Calculated properties

With PBE0-D3(BJ)/SMD//B3LYP-D4 with no outer waters, we obtain for the aqueous conversion of [CdCl2(H2O)4] (octahedral, singlet) to [CdCl2(H2O)2] (tetrahedral, singlet) (balanced with H2O(l)) (remark: not checked against measurements) a standard Gibbs energy change at 25 °C of -15.4 kJ/mol.

Calculations on the aqueous conversion of [Ga(C5H7O2)(OH)(H2O)3]⁺ (octahedral, singlet, ligand bound by 2 carbonyl O) to [Ga(C5H7O2)(OH)(H2O)2]⁺ (trigonal bipyramidal, singlet, ligand bound by 2 carbonyl O) (balanced by liquid water; ligand, in any protonation state: acetylacetonate) with ωB97M-V/SMD//B3LYP-D4 with no outer waters (remark: not checked against measurements) yield a standard Gibbs energy change at 25 °C of 12.7 kJ/mol.

With LC-ωPBE-D3(BJ)/SMD//B3LYP-D4 with no outer waters, we obtain for the aqueous conversion of [TaO(C3H7NO2)(OH)3(H2O)] (distorted octahedral, singlet, ligand bound by 1 carboxyl O, protonated at amine N) to [TaO(C3H6NO2)(OH)2(H2O)] (octahedral, singlet, ligand bound by 1 amine N and 1 carboxyl O) (balanced by liquid water; ligand, in any protonation state: L-alaninate) (remark: not checked against measurements) a standard Gibbs energy change at 25 °C of -18.6 kJ/mol.

Calculations on the aqueous conversion of [VO2(C4H4O6)(H2O)]⁻ (distorted trigonal bipyramidal, singlet, ligand bound by 1 alcohol O and 1 carboxyl O, protonated at alcohol O and carboxyl O) to [VO(C4H4O6)(OH)2]⁻ (trigonal bipyramidal, singlet, ligand bound by 1 alcohol O and 1 carboxyl O, protonated at alcohol O and carboxyl O) (balanced by liquid water; ligand, in any protonation state: L-tartrate) with PBE0-D3(BJ)/SMD//B3LYP-D4 with no outer waters (remark: not checked against measurements) yield a standard Gibbs energy change at 25 °C of -3.3 kJ/mol.

With LC-ωPBE-D3(BJ)/SMD//B3LYP-D4 with no outer waters, we obtain for the aqueous conversion of [Sb(HPO4)(OH)2(H2O)]⁻ (seesaw, singlet, ligand bound by 1 phosphoryl O, protonated at phosphoryl O) to [Sb(H2PO4)(OH)3]⁻ (seesaw, singlet, ligand bound by 1 phosphoryl O, protonated at phosphoryl O ×2) (balanced by liquid water; ligand, in any protonation state: phosphate) (remark: not checked against measurements) a standard Gibbs energy change at 25 °C of -2.4 kJ/mol.

Calculations on the aqueous conversion of [Ca(C6H4O2)(H2O)6] (capped trigonal prismatic, singlet, ligand bound by 1 phenolic O) to [Ca(C6H4O2)(H2O)6] (pentagonal bipyramidal, singlet, ligand bound by 1 phenolic O) (ligand, in any protonation state: catecholate) with ωB97M-V/SMD//B3LYP-D4 with 12 explicit outer waters and a learned potential's vibrations (remark: not checked against measurements; unsure by about 10 kJ/mol) yield a standard Gibbs energy change at 25 °C of 12.0 kJ/mol.

With ωB97M-V/SMD//B3LYP-D4 with no outer waters, we obtain for the aqueous conversion of [YF3(OH)(H2O)2]⁻ (distorted octahedral, singlet) to [YF3(OH)(H2O)]⁻ (trigonal bipyramidal, singlet) (balanced by liquid water) (remark: not checked against measurements) a standard Gibbs energy change at 25 °C of 6.7 kJ/mol.

Calculations on the aqueous conversion of [B(O2)(OH)3]²⁻ (tetrahedral, singlet, ligand bound by 1 O) to [BO2(HO2)]²⁻ (trigonal planar, singlet, ligand bound by 1 O, protonated at O) (balanced by liquid water; ligand, in any protonation state: peroxide) with PBE0-D3(BJ)/SMD//B3LYP-D4 with no outer waters (remark: not checked against measurements) yield a standard Gibbs energy change at 25 °C of 1.3 kJ/mol.

With ωB97M-V/SMD//B3LYP-D4 with no outer waters, we obtain for the aqueous conversion of [WO(OH)5]²⁻ (octahedral, doublet) to [WO2(OH)3]²⁻ (trigonal bipyramidal, doublet) (balanced with H2O(l)) (remark: not checked against measurements) a standard Gibbs energy change at 25 °C of 17.9 kJ/mol.

With PBE0-D3(BJ)/SMD//B3LYP-D4 with no outer waters, we obtain for the reaction [TiCl3(OH)(H2O)2] (distorted octahedral, S = 0) → [TiCl3(OH)(H2O)] (trigonal bipyramidal, S = 0) in water (balanced with H2O(l)) (remark: not checked against measurements) a standard Gibbs energy change at 25 °C of 17.4 kJ/mol.

Calculations on the aqueous conversion of [Zn(HO2)3(H2O)2]⁻ (trigonal bipyramidal, singlet, ligand bound by 3 O, protonated at O ×3) to [Zn(HO2)2(H2O2)(OH)]⁻ (tetrahedral, singlet, ligand bound by 2 O and 1 OH, protonated at O ×3 and coordinated O) (balanced by liquid water; ligand, in any protonation state: peroxide) with LC-ωPBE-D3(BJ)/SMD//B3LYP-D4 with no outer waters (remark: not checked against measurements) yield a standard Gibbs energy change at 25 °C of -12.9 kJ/mol.

Calculations on the aqueous conversion of [Hf(C2O4)2(H2O)4] (square antiprismatic, singlet, ligand bound by 4 carboxyl O) to [Hf(C2O4)2(H2O)3] (capped trigonal prismatic, singlet, ligand bound by 4 carboxyl O) (balanced by liquid water; ligand, in any protonation state: oxalate) with LC-ωPBE-D3(BJ)/SMD//B3LYP-D4 with no outer waters (remark: not checked against measurements) yield a standard Gibbs energy change at 25 °C of 2.1 kJ/mol.